Simulation summary

At the r2SCAN meta-GGA level, Ga4ZnTi3 [Pmna, #53] shows a total magnetic moment per atom of 0.00 μ_B/atom.

At the r2SCAN meta-GGA level, NbTa2Ti [F-43m, #216] shows a μ_0M of 0.20 T and a spin polarization ratio at the Fermi level of 2 %.

According to r2SCAN+U+rVV10, WSe6ICl6 [P-1, #2] has a mean atoms-in-molecules (AIM) basin volume for W of 11.6 Å^3, a mean atoms-in-molecules (AIM) basin volume for Se of 27.2 Å^3, a mean atoms-in-molecules (AIM) basin volume for I of 41.6 Å^3 and a mean atoms-in-molecules (AIM) basin volume for Cl of 28.7 Å^3.

At the HSE06 hybrid DFT level, MgNiO2H2Cl2 [P3m1, #156] shows a calculated bandgap of 4.50 eV.

At the r2SCAN meta-GGA level, ZnScY [P6_3/mmc, #194] shows a negative of the ratio of the real to the imaginary part of the permittivity at 633 nm of 0.23, an absorptance averaged over the solar spectrum in the opaque limit of 46 %, a daylight transmission at 10 nm thickness of 42 %, a hyperbolic bandwidth of 0.00 eV and a mean imaginary part of the interband dielectric function from 800 to 2500 nm of 39.

At the r2SCAN+rVV10 level, HfU3Sb5 [P6_3/mcm, #193] shows a mean atoms-in-molecules (AIM) basin volume for U of 22.7 Å^3, a mean atoms-in-molecules (AIM) basin volume for Hf of 16.0 Å^3 and a mean atoms-in-molecules (AIM) basin volume for Sb of 29.7 Å^3.

At the r2SCAN+rVV10 level, C14H10Cl2N4 [C2/c, #15] shows an effective mass of electrons of 4.90 m_e.

At the r2SCAN + spin-orbit coupling level, V2CaBaO7 [Pnma, #62] shows an energy separation of the spin-split valence bands of 0.00 meV, a valence-band spin-splitting strength α_v of 0.00 eV Å, an energy separation of the spin-split conduction bands of 0.00 meV and a coefficient α of the linear-in-k spin splitting in the conduction band of 0.00 eV Å.

According to HSE06 hybrid DFT, Ag2Ca2F7 [C2/m, #12] has a calculated smallest direct band-gap energy E_g,dir of 0.25 eV.

At the r2SCAN meta-GGA level, Pt4CrCa2Ge3 [P-4m2, #115] shows a V/N of 18.5 Å³/atom.

According to r2SCAN meta-GGA, Ga7Ir2Sc [I4/mmm, #139] (remark: metallic, and in good metals electrons carry most of the heat) has a B/G of 2.50, a v_l of 4.37 km s⁻¹, a transverse speed of sound of 2.23 km s⁻¹, a mean sound velocity v_m of 2.50 km s⁻¹, a Debye temperature θ_D of 289 K and a κ_min of 0.74 W/(m·K).

According to r2SCAN meta-GGA, TaLaON2 [P2_1/c, #14] has a formation energy of -2.24 eV per atom.

At the r2SCAN meta-GGA level, In5IrY3 [P-62m, #189] shows a closest Ir–In contact distance of 2.86 angstrom, a nearest-neighbour In–In distance of 2.91 angstrom and a closest Y–Ir contact distance of 2.92 angstrom.

At the r2SCAN meta-GGA level, B4C [Cm, #8] shows a mean atoms-in-molecules (AIM) basin volume for B of 5.7 Å^3 and a mean atoms-in-molecules (AIM) basin volume for C of 13.3 Å^3.

At the HSE06 hybrid DFT level, Fe2Eu2LiN3 [C2/c, #15] shows a calculated bandgap of 0.54 eV.

At the r2SCAN meta-GGA level, Al4Pt3MnY2 [P-4m2, #115] shows an Y 4d orbital occupancy per atom of 2.0, an Y 4d-band center vs. E_F (occupied states) of -2.46 eV, a Mn 3d orbital occupancy per atom of 5.6, a Mn 3d-band center vs. E_F (occupied states) of -3.06 eV, a Pt 5d orbital occupancy per atom of 9.0 and a Pt 5d-band center vs. E_F (occupied states) of -3.99 eV.